Simulation summary

We ran RPBE on an ordered alloy with tungsten at a site fraction x = 1/8 on the titanium sublattice of TiN (titanium(III) nitride) (space group Fm-3m) (neutral Ti7WN8 cell of symmetry Fm-3m, in tension along [100], other stresses relaxed) (remark: not checked against measurements; earlier instabilities weren't tested; the pure host has one before its peak) and found that its ideal tensile strength σ_ideal at the first Cauchy stress maximum is 28.1 GPa and its nominal tensile strain at the stress maximum is 12.5 %.
When sulfur on the oxygen site near the a-HfO2/1L-MoS2 interface (3-coordinated site (all Hf) in amorphous HfO2, 1.2 Å away from interface 1) is calculated with HSE06+D3(BJ) (remark: one site in one model; includes a wider rearrangement of the stack; not converged with the cell's size; this method missed its lab check), the effective U for charge state +5 is 0.16 eV, the effective U for charge state +4 is 1.64 eV, the effective U for charge state +3 is -1.54 eV and the effective U for charge state +2 is 1.13 eV.
We ran r²SCAN on a-InMgZnO_x (In:Mg:Zn = 3:1:2) (remark: a learned potential made the glass; not checked against measurements) and found that its mean electron effective mass, m_e* is 0.225 mₑ, its high-frequency relative permittivity (ε_∞) is 4.26 and its density is 5.93 g/cm³.
We ran PBEsol on the band of the skeletal bend at CH bonded to two C and Ru (mixed with the Ru-C stretch of CH bonded to two C and Ru; the lower in wavenumber of 2 such; 2 modes per cell) at the reacting site before the step C5H5* + H* → CpH (earlier: CpH dissociates at a bond to H) on adsorbate-free Ru(0001) (slab model with a cell area of 1.0 nm²) (remark: such values missed their lab check in r2SCAN+rVV10) and found that its harmonic band position averaged over modes with intensities as weights is 603 cm⁻¹.